DFT results

Calculations on YAgSTe [R-3m] (on the lattice of YAuSTe) with rev-vdW-DF2 yield a hole effective mass (harmonic mean over directions) of 0.166 mₑ.
With mBEEF, we obtain for Ga4NP2As [P3m1] (on the lattice of Al4NP2As) an electronic DOS in a window of about ±0.2 eV centered on the Fermi energy of 0.045 states/eV per atom.
Calculations on Ga2AlP2As [Pmm2] with r2SCAN50 yield a computed energy band gap of 4.1 eV.
Calculations on ScGaAl2O6 [P-3m1] (+3% uniaxial strain along [0001]) with PET-OMat-S (machine-learned potential) yield an atomic volume of 10 Å^3/atom.